Within DFT (r2SCAN), the (110) surface plane of Ti5NiGa4 intermetallic (space group P4/mmm) (thickness t = 7.8 Å) is found to have a workfunction of 4.1 eV.
Within DFT-PBEsol, the MoSi2-type OsAl2 (001) surface (thickness t = 4.1 Å) (remark: doubtful) is found to have a workfunction of 3.5 eV.
The (101) surface plane of VRh intermetallic (space group P4/mmm) (thickness t = 6.5 Å) was studied in DFT (r2SCAN), where its workfunction equals 4.8 eV.
The (100) surface of Sn2HgBi2 (space group P-1) (8.8 Å film) was studied in HSE12, where its workfunction equals 4.3 eV.
Within DFT-PBEsol, the (001) surface plane of La3Zn2 intermetallic (space group I4/mmm) (thickness t = 9.5 Å) is found to have a workfunction of 2.8 eV.
The (110) surface plane of ZrNi5Al4 intermetallic (space group P4/mmm) (thickness t = 4.1 Å) was studied in DFT-PBEsol, where its workfunction equals 4.5 eV.
The (110) surface of Ta5Rh4Pt (space group P4/mmm) (4.0 Å film) was studied in DFT (LDA), where its workfunction equals 4.1 eV.
The (100) surface of Co5Ag3 (space group Imm2) (6.6 Å film) was studied in optPBE-vdW, where its workfunction equals 4.6 eV.
A (100) film of In2Te (about 9 Å thick, with Au for the outermost In) was studied in SOGGA, where its workfunction equals 4.8 eV.
The (11-20) surface of Y2TeS (space group P63/mmc) (4.0 Å film) was studied in r2SCAN+SOC, where its workfunction equals 3.5 eV.
A sheet of Zr6S3Se8Cl (close pair) was studied in DFT (r2SCAN) (remark: doubtful), where its workfunction equals 5.0 eV.
Within hybrid DFT (HSE06), the (11-20) surface plane of tantalum zinc gallium carbide Ta4ZnGaC2 (space group P-6m2) (thickness t = 4.6 Å) is found to have a workfunction of 3.8 eV.
A (110) film of MnFeAl2 (about 8 Å thick, with In for the outermost Al) was studied in vdW-DF-C09, where its workfunction equals 4.0 eV.
The (0001) surface plane of iron cobalt germanide Fe2Co2Ge (space group R-3m) (thickness t = 4.1 Å) was studied in DFT (r2SCAN), where its workfunction equals 4.0 eV.
The (110) surface plane of Ta2W intermetallic (space group Cmcm) (thickness t = 9.4 Å) was studied in mBEEF, where its workfunction equals 3.7 eV.
Within r2SCAN+rVV10, the (010) surface plane of titanium molybdenum cobalt silicide Ti3MoCo2Si3 (space group Amm2) (thickness t = 10.7 Å) is found to have a workfunction of 4.2 eV.